Q: What does LAK ΔSCF on r2SCAN geometries give for a metal with a share of the trapped electrons at an O vacancy holding one H (charge -1; with two electrons trapped on metals) in low-density a-InGaZnO4 model with ρ = 5.53 g·cm⁻³ (remark: not checked against measurements; a learned potential made the glass; without the cell's charged background, about 0.2 eV higher per unit of positive charge; some sites may ionize in a larger cell; some sites aren't minima in HSE06; some sites include a lasting rearrangement of the glass; most sites are probably less stable than at charge +1)?
A: The Zn 2p CLS (min. of 10 Zn sites, site BE minus average Zn BE in the defect-free film) is -0.72 eV and the Eb(Zn 2p, highest of 10 Zn sites) − Eb(Zn 2p, defect-free film mean) is 0.60 eV.